Calculated properties

Compound  Symmetry  Case  Functional  Remark  Result
monoclinic LaNa₂SbSe₄  P2/m  -  DFT-PBEsol  -  E_f -1.17 eV/atom
monoclinic Cu₄AgRh₃  Cm  -  DFT-r2SCAN  -  volume 13.2 Å³/atom
orthorhombic ReNa₃O₄  Imm2  -  DFT-PBEsol  -  E_f -1.54 eV/atom
orthorhombic SnCaSrP₂  Cmc2₁  -  DFT-r2SCAN  -  E_f -0.95 eV/atom
monoclinic V₃Te₄  C2/m  -  BEEF-vdW  -  DOS within ~0.2 eV of E_F 0.701 states/eV per atom; spin polarisation in the vicinity of the Fermi level 19.20 %; maximum spin magnetic moment on a single atom 1.809 μ_B
tetragonal AlSc₂CSn  P4/mmm  -  DFT-r2SCAN  -  density ρ 4.804 g/cm3; mean nearest-neighbour (NN) spacing 2.339 Å; unit-cell parameter a 4.616 Å; c-axis lattice parameter 4.017 Å; Al-site bond length averaged over the 2 nearest neighbours 2.009 Å
tetragonal WNb₃Ta₄  P4/mmm  -  DFT-r2SCAN  -  volume 17.7 Å³/atom
NiOBr  Pmmn  on the lattice of TiOBr  DFT-HSE06  -  calculated E_gap 0.00 eV
tetragonal In₃MgCo₄  P4/mmm  -  DFT (LDA)  -  DOS within ~0.2 eV of E_F 0.605 states/eV per atom
tetragonal AuUSb₂  P4/nmm  -  DFT-PBEsol  not the ground state  E_f -0.23 eV/atom
cubic cesium lead chloride  Pm-3m  -3% equibiaxial strain in (001), other strain components zero  DFT-PBEsol  -  mean nearest-neighbour (NN) spacing 2.960 Å; shortest Cs nearest-neighbour distance 3.844 Å; first-shell Cs bond distance (max.) 3.904 Å
monoclinic SnAl₂ZnN₄  Pm  -  GLLB-SC  -  calculated direct gap E_g,dir 1.981 eV
tetragonal Pd₂C  I4/mcm  keeping the Pd₂B lattice  DFT-PBEsol  -  calculated E_gap 0.00 eV
cubic SnTe₂ (tin ditelluride)  Pa-3  +3% equibiaxial strain in (111), other strain components zero  DFT-r2SCAN  -  strain energy per atom 12.75 meV per atom; mean in-plane stress σ_∥ (positive = tensile) 1.753 GPa
In2Al4N3As3  Cm  -  DFT-HSE06  -  calculated E_gap 0.00 eV
trigonal Sn₃ZrSe₈  P-3m1  [11-20], [0001] shear strain component = +3.38%  SCAN+rVV10  -  calculated E_gap 0.33 eV